Calculated properties

- the third intermediate in the aqueous cleavage of the Si-N bond of Si(NHSiH3)2F-NHSiH3 (a cluster model of silicon nitride) by water (helped by H2PO4⁻), 3 further explicit waters, etchant at 1 mol/L, associative path; at this point: adduct: ωB97M-V/SMD//B3LYP-D4 Wiberg index of the scissile Si–N bond to the leaving group 0.70, IAO charge on the central Si atom 1.79 e, intrinsic atomic orbital (IAO) charge of the departing nitrogen -1.16 e, Wiberg bond index (WBI) for the new Si-O bond 0.68
- TS3 (Si–N bond cleavage, Si nitride model cluster SiF3-NHSi(OH)3, aqueous OH⁻ etchant), 3 further explicit waters, etchant at 1 mol/L, associative path; at this point: 2 H transfers: ωB97M-V/SMD//B3LYP-D4 Wiberg index of the scissile Si–N bond to the leaving group 0.52, IAO charge on the central Si atom 1.92 e, intrinsic atomic orbital (IAO) charge of the departing nitrogen -1.09 e
- fifth transition state in the aqueous cleavage of the Si-N bond of Si(NH2)2F-NHSiH3 (a cluster model of silicon nitride) by HF with HCl, 3 further explicit waters, etchant at 1 mol/L, its parts already together, associative path; at this point: Si-N breaks: ωB97M-V/SMD//B3LYP-D4 Wiberg index of the scissile Si–N bond to the leaving group 0.06, IAO charge on the central Si atom 1.94 e, intrinsic atomic orbital (IAO) charge of the departing nitrogen -1.03 e
- second intermediate in the aqueous cleavage of the Si-N bond of Si(NHSiH3)3-NH2 (a cluster model of silicon nitride) by HF with HCl, 3 further explicit waters, etchant at 1 mol/L, its parts already together, associative path; at this point: adduct: ωB97M-V/SMD//B3LYP-D4 Wiberg index of the scissile Si–N bond to the leaving group 0.47, IAO charge on the central Si atom 1.76 e, intrinsic atomic orbital (IAO) charge of the departing nitrogen -0.77 e, Wiberg bond index (WBI) for the new Si-F bond 0.45
- third intermediate in the aqueous cleavage of the Si-N bond of Si(NH2)3-N(SiH3)2 (a cluster model of silicon nitride) by acid hydrolysis with H3O⁺, 3 further explicit waters, etchant at 1 mol/L, associative path; at this point: adduct: ωB97M-V/SMD//B3LYP-D4 Wiberg index of the scissile Si–N bond to the leaving group 0.61, IAO charge on the central Si atom 1.73 e, intrinsic atomic orbital (IAO) charge of the departing nitrogen -1.32 e
- the first transition state in the aqueous cleavage of the Si-N bond of Si(NHSiH3)(OH)2-NHSiH3 (a cluster model of silicon nitride) by HF2⁻, 3 further explicit waters, etchant at 1 mol/L, associative path; at this point: Si-F forms: ωB97M-V/SMD//B3LYP-D4 Wiberg index of the scissile Si–N bond to the leaving group 0.54, IAO charge on the central Si atom 1.85 e, intrinsic atomic orbital (IAO) charge of the departing nitrogen -0.98 e, Wiberg index of the developing Si···F bond 0.12
- fourth transition state in the aqueous cleavage of the Si-N bond of Si(NH2)3-NH2 (a cluster model of silicon nitride) by water (helped by H3PO4), 3 further explicit waters, etchant at 1 mol/L, associative path; at this point: Si-N breaks: ωB97M-V/SMD//B3LYP-D4 Wiberg index of the scissile Si–N bond to the leaving group 0.05, IAO charge on the central Si atom 1.82 e, intrinsic atomic orbital (IAO) charge of the departing nitrogen -0.87 e
- second intermediate in the aqueous cleavage of the Si-N bond of Si(NH2)3-NHSiH3 (a cluster model of silicon nitride) by acetic acid, 3 further explicit waters, etchant at 1 mol/L, associative path; at this point: adduct: ωB97M-V/SMD//B3LYP-D4 Wiberg index of the scissile Si–N bond to the leaving group 0.69, IAO charge on the central Si atom 1.74 e, intrinsic atomic orbital (IAO) charge of the departing nitrogen -1.18 e, Wiberg bond index (WBI) for the new Si-O bond 0.73
- the third intermediate in the aqueous cleavage of the Si-N bond of Si(NH2)3-NHSiH3 (a cluster model of silicon nitride) by H3PO4, 3 further explicit waters, etchant at 1 mol/L, associative path; at this point: adduct: ωB97M-V/SMD//B3LYP-D4 Wiberg index of the scissile Si–N bond to the leaving group 0.46, IAO charge on the central Si atom 1.75 e, intrinsic atomic orbital (IAO) charge of the departing nitrogen -0.94 e, Wiberg bond index (WBI) for the new Si-O bond 0.71
- TS3 for Si–N cleavage in SiH(OH)$_2$-NHSiH$_3$ (Si3N4 cluster model) by HF$_2$⁻ in water, 3 further explicit waters, etchant at 1 mol/L, associative path; at this point: Si-N breaks: ωB97M-V/SMD//B3LYP-D4 Wiberg index of the scissile Si–N bond to the leaving group 0.08, IAO charge on the central Si atom 1.73 e, intrinsic atomic orbital (IAO) charge of the departing nitrogen -1.01 e
- fifth transition state in the aqueous cleavage of the Si-N bond of Si(NH2)3-NHSiH3 (a cluster model of silicon nitride) by acetic acid, 3 further explicit waters, etchant at 1 mol/L, associative path; at this point: H transfer: ωB97M-V/SMD//B3LYP-D4 Wiberg index of the scissile Si–N bond to the leaving group 0.41, IAO charge on the central Si atom 1.70 e, intrinsic atomic orbital (IAO) charge of the departing nitrogen -0.92 e
- fourth intermediate in the aqueous cleavage of the Si-N bond of Si(NH2)3-N(CH3)2 (a cluster model of SiCN) by water (helped by H3PO4), 3 further explicit waters, etchant at 1 mol/L, associative path; at this point: adduct: ωB97M-V/SMD//B3LYP-D4 Wiberg index of the scissile Si–N bond to the leaving group 0.47, IAO charge on the central Si atom 1.74 e, intrinsic atomic orbital (IAO) charge of the departing nitrogen -0.48 e, Wiberg bond index (WBI) for the new Si-O bond 0.79